With PET-MAD-S 1.6+D3(BJ) (machine-learned potential), we obtain for ordered In₀.₅Al₀.₅Cl₃ (space group C2) a compression modulus of 20 GPa.
Calculations on Fe3N2 (space group R-3c) (spins parallel) with AM05 yield a magnetic moment of 0.26 μ_B/atom.
With GGA-PBEsol, we obtain for NbSbZr<sub>2</sub> (space group P4/mmm, #123) a lowest q = 0 optical phonon frequency ν<sub>opt</sub> (minus sign if imaginary) of 133.2 1/cm.
With r²SCAN0, we obtain for CGd<sub>2</sub>N<sub>2</sub>O<sub>2</sub> (space group P-3m1, #164) a maximum site-projected spin moment of 6.811 μ_B.
With TPSS, we obtain for AlAs<sub>4</sub>BIn<sub>2</sub> (space group Amm2, #38) a cell volume per atom of 23.4 Å³ per atom.
Calculations on high-temperature tetragonal La<sub>2</sub>NiO<sub>4</sub> (+5.4% shear strain between [100] and [001]) with GGA-PBEsol (remark: not the ground state) yield a magnetic moment of 0.07 μ_B/atom.
Calculations on Al<sub>4</sub>LuPd<sub>5</sub> (space group P4/mmm, #123) with GGA-PBEsol (remark: doubtful) yield a mean density of states in a window of roughly ±0.2 eV centred on E<sub>F</sub> of 0.377 states/eV per atom.
Calculations on C<sub>3</sub>H<sub>6</sub>N<sub>10</sub>O<sub>3</sub> (space group P1, #1) with r²SCAN+rVV10 (remark: doubtful) yield an electron effective mass of 6.00 m0.